Computed values

HfVN2 (space group Pmmn) was studied in PBE, where its lowest optical-branch frequency at the BZ center (negative for an imaginary mode) equals 134.9 cm-1.